Calculated properties

Crystal; Symmetry; System; Theory; Remark; Result
CsRb4F5; C2/m; neutral F vacancy (next to 1 Cs and 5 Rb), 30-atom cell; r2SCAN+D3(BJ); -; "net spin magnetic moment per cell 1 μ_B; largest on-site spin moment 0.027 μ_B"
orthorhombic lanthanum tantalate; -; Ir substitutional on Ta (Ir_Ta), 1 of 4 replaced; AM05; -; "net spin magnetic moment per cell 1.999 μ_B; largest on-site spin moment 1.026 μ_B"
LiFeTi2O6; R3; neutral Li-on-Ti antisite (6-fold site), 40-atom cell; r2SCAN+rVV10; not the ground state; "net spin magnetic moment per cell 17 μ_B; largest on-site spin moment 3.736 μ_B"
SrSnGeO₅; C2/c; neutral Sn vacancy defect (Vac_Sn), periodic cell with 32 atoms; GGA-PBEsol; -; net spin magnetic moment per cell 4 μ_B
Ba₄BO₇; P1; two solute atoms far from each other; mBEEF; -; "net spin magnetic moment per cell 2 μ_B; largest on-site spin moment 0.126 μ_B"
Na2SiTeO6; R3; Ta substituting for Te, 1 in 4; GGA-PBEsol; -; "net spin magnetic moment per cell 1 μ_B; largest on-site spin moment 0.114 μ_B"
Ba5Hf4S13; I4/mmm; Rb substituting for Ba (site 2 of 3), 1 in 10; TM; doubtful: the moment doesn't fit the electron count, so bands are partly filled on this k-mesh; "net spin magnetic moment per cell 0.547 μ_B; largest on-site spin moment 0.043 μ_B"
CdZn₅S₂Se₄; P1; As substitutional on Se (As_Se) (site 2 of 4), 1 of 8 replaced; HSE; doubtful; "net spin magnetic moment per cell 0.000 μ_B; largest on-site spin moment 0.000 μ_B"
orthorhombic barium orthosilicate; Pnma; H substitutional on O (H_O) (site 2 of 3), 1 of 16 replaced; r2SCAN+D3(BJ)-ATM; -; "net spin magnetic moment per cell 1 μ_B; largest on-site spin moment 0.053 μ_B"
zinc gallate; I4₁/amd; Pd substitutional on Ga (Pd_Ga), 1 of 8 replaced; r²SCAN; -; "net spin magnetic moment per cell 0.999 μ_B; largest on-site spin moment 0.602 μ_B"
M'-type yttrium tantalate; -; Na substitutional on Ta (Na_Ta), dopant: Na, 25%; HLE16; -; "net spin magnetic moment per cell 4 μ_B; largest on-site spin moment 0.803 μ_B"
Ti₂TaPt₃; Imma; Mn substitutional on Ti (Mn_Ti) (next to 8 Pt, 2 Ta and 2 Ti), 1 of 12 replaced; GGA-PBEsol; doubtful; net spin magnetic moment per cell 1.348 μ_B